DFT results

compound & space group & system & functional & (+/−) defect level above the top of the valence band [eV] & (+/−) defect level below the bottom of the conduction band [eV] \\
\hline
Al1 Cu1 Te4 Zn2 & I$\bar{4}$2m, No. 121 & Mg on the Cu site & HSE & 2.09 & 0.17 \\